First-principles data

BLYP gives an isolated sheet of MoTe2 (-1.5% equibiaxial in-plane strain) an electronic DOS in a window of about ±0.2 eV centered on the Fermi energy of 0.191 states/eV per atom, a strain energy of 6.024 meV/atom and an average in-plane stress σ2D (+ tensile, − compressive) of -1.596 N/m. vdW-DF-cx predicts that TiSnTe4 in P2/m has an electronic DOS in a window of about ±0.2 eV centered on the Fermi energy of 0.526 states/eV per atom. DFT (PBE) predicts that tetragonal BaPd2P2 in P4/mmm (under 1 GPa pressure) has an electronic DOS in a window of about ±0.2 eV centered on the Fermi energy of 0.281 states/eV per atom. SCAN predicts that HfTi2MoN4 in P3m1 (at 3 GPa) has an electronic DOS in a window of about ±0.2 eV centered on the Fermi energy of 0.537 states/eV per atom. DFT (PBEsol) predicts that rhombohedral NbSiC2 in R3m (+0.75% [1-100] uniaxial strain) has an electronic DOS in a window of about ±0.2 eV centered on the Fermi energy of 0.450 states/eV per atom, a ⟨vF⟩ of 3.456 10⁵ m/s, a strain energy of 0.526 meV/atom and a stress along the uniaxial loading direction (positive for tension) of 2.360 GPa. DFT (PBE) gives orthorhombic FeNiB in Fmmm an electronic DOS in a window of about ±0.2 eV centered on the Fermi energy of 0.771 states/eV per atom, a spin polarization near the Fermi level of -19.97 % and a maximum local spin moment of 1.849 μ_B. rSCAN gives tetragonal PbCuTiO4 in I4mm an electronic DOS in a window of about ±0.2 eV centered on the Fermi energy of 0.133 states/eV per atom. DFT (PBE) gives monoclinic Si3C2 in Cm (+1.6% [010] uniaxial strain, lateral dimensions fixed) an electronic DOS in a window of about ±0.2 eV centered on the Fermi energy of 0.153 states/eV per atom, a strain energy of 2.130 meV/atom and a stress along the uniaxial loading direction (positive for tension) of 4.018 GPa. PBE+SOC predicts that orthorhombic AgCdInSb2 in Cmc21 (biaxially strained by +1% in the (001) plane) has an electronic DOS in a window of about ±0.2 eV centered on the Fermi energy of 0.365 states/eV per atom. PW91 gives orthorhombic CoNiSi2 in Pmn21 an electronic DOS in a window of about ±0.2 eV centered on the Fermi energy of 0.339 states/eV per atom. DFT (PBEsol) gives monoclinic Ti2RuAlO6 in C2/m (under 12 GPa pressure) an electronic DOS in a window of about ±0.2 eV centered on the Fermi energy of 0.694 states/eV per atom and a spin polarization near the Fermi level of 64.30 %. DFT (LDA) gives monoclinic HfNbVSi6 in P2 an electronic DOS in a window of about ±0.2 eV centered on the Fermi energy of 0.279 states/eV per atom. DFT (PBEsol) predicts that CdZnSe2 in R-3m (remark: doubtful) has an electronic DOS in a window of about ±0.2 eV centered on the Fermi energy of 0.238 states/eV per atom. DFT (PBE) gives trigonal Si3Ge2Sn in P3m1 (+2% [1-100] uniaxial strain) an electronic DOS in a window of about ±0.2 eV centered on the Fermi energy of 0.063 states/eV per atom, a strain energy of 2.995 meV/atom and a stress along the uniaxial loading direction (positive for tension) of 2.110 GPa. DFT (r2SCAN) gives TiNi2Zn in Pmmm an electronic DOS in a window of about ±0.2 eV centered on the Fermi energy of 0.731 states/eV per atom and a ⟨vF⟩ of 3.482 10⁵ m/s. r2SCAN+rVV10 gives trigonal HfTe2 in P-3m1 (under 4 GPa pressure) an electronic DOS in a window of about ±0.2 eV centered on the Fermi energy of 0.227 states/eV per atom and a ⟨vF⟩ of 4.922 10⁵ m/s. WC gives cubic VZn3 in Pm-3m (biaxially strained by -4.5% in the (001) plane) an electronic DOS in a window of about ±0.2 eV centered on the Fermi energy of 0.450 states/eV per atom, a ⟨vF⟩ of 3.794 10⁵ m/s, a strain energy of 45.34 meV/atom and an average in-plane normal stress (+ tensile, − compressive) of -13.10 GPa. rVV10 gives trigonal SnSeTe in P3m1 an electronic DOS in a window of about ±0.2 eV centered on the Fermi energy of 0.470 states/eV per atom and a ⟨vF⟩ of 5.933 10⁵ m/s. DFT (PBEsol) predicts that trigonal NaAgB2C2 in P-3m1 has an electronic DOS in a window of about ±0.2 eV centered on the Fermi energy of 0.107 states/eV per atom. DFT (r2SCAN) predicts that hexagonal Co3Pd in P-6m2 has an electronic DOS in a window of about ±0.2 eV centered on the Fermi energy of 0.794 states/eV per atom, a ⟨vF⟩ of 3.570 10⁵ m/s, a spin polarization near the Fermi level of -66.02 % and a maximum local spin moment of 1.953 μ_B. DFT (PBEsol) predicts that rhombohedral GaAlNAs in R3m (biaxially strained by -0.75% in the (0001) plane) has an electronic DOS in a window of about ±0.2 eV centered on the Fermi energy of 0.147 states/eV per atom, a strain energy of 1.130 meV/atom and an average in-plane normal stress (+ tensile, − compressive) of -1.427 GPa. DFT (PBEsol) predicts that an isolated sheet of ReSSe (in the WSSe lattice) has an electronic DOS in a window of about ±0.2 eV centered on the Fermi energy of 1.103 states/eV per atom. DFT (PBEsol) gives monoclinic ordered Sn1.5Si0.5Pb in Cm (in the Sn3Ge2Si lattice) an electronic DOS in a window of about ±0.2 eV centered on the Fermi energy of 0.531 states/eV per atom. BLYP predicts that orthorhombic MnCoNi2 in Pmmm (+0.75% [010] uniaxial strain) has an electronic DOS in a window of about ±0.2 eV centered on the Fermi energy of 0.940 states/eV per atom, a ⟨vF⟩ of 2.675 10⁵ m/s, a spin polarization near the Fermi level of -22.59 % and a maximum local spin moment of 3.186 μ_B.